First-principles data

1. Mg9PtAu8Sn5Ge4 (I-4m2): r2SCAN meta-GGA bulk modulus 82 GPa